DFT results

[harmonic transition-state theory on optB88-vdW//rev-vdW-DF2] reaction MoH2Cp2* + H* → MoHCp2* + H2* on Mo(110) precovered with 4.6 H per nm², lateral cell area: 1.75 nm² (remark: the same calculation in rev-vdW-DF2 missed its lab check on clean surfaces' barriers; only an estimate, as no saddle converged; may be too fast, as any rise to the separated fragments isn't counted): log10 of the forward rate constant in s⁻¹ (200 °C, per site at unit coverages) = -11.1, log10 of the forward rate constant in s⁻¹ (300 °C, per site at unit coverages) = -6.9, log10 of the forward rate constant in s⁻¹ (400 °C, per site at unit coverages) = -3.9
[harmonic transition-state theory on optB88-vdW//rev-vdW-DF2] the reaction CCHO* → HCO* + C* on Ir(111) (remark: the same calculation in rev-vdW-DF2 missed its lab check on barriers): log10 of the forward rate constant in s⁻¹ (200 °C) = 4.1, log10 of the forward rate constant in s⁻¹ (300 °C) = 5.4, log10 of the forward rate constant in s⁻¹ (400 °C) = 6.4, log10 of the backward rate constant in s⁻¹ (300 °C, per site at unit coverages) = 5.8